Simulation summary

Q: What does r²SCAN on r²SCAN+rVV10 geometries give for a Pbcn ZrO2 (111) slab in vacuum (5 cation layers) (reference cell for hkl: 5.0 × 5.6 × 5.2 Å, O → NH substitutions per face: 2 per 48 Å²) (remark: not checked against measurements; the Pbcn crystal isn't quite a minimum; the bare film is only metastable; it may have no barrier to the lower form; only metastable)?
A: The E(products) − E(reactants) per O replaced by NH when the bare slab reacts with NH3 and liberates H2O is 1.242 eV.

Q: What does r²SCAN+rVV10 give for an unsupported 6-cation-layer Hf0.5Zr0.5O2 (001) slab cleaved from the antipolar Pbca phase (10.0 × 5.2 × 5.1 Å cell setting, Hf/Zr ordered in alternate layers, substitutional NH on 2 O site(s) per 53 Å² of each surface) (remark: not checked against measurements; the bare film is only metastable)?
A: The E(products) − E(reactants) per O replaced by NH when the bare slab reacts with NH3 and liberates H2O is 1.124 eV.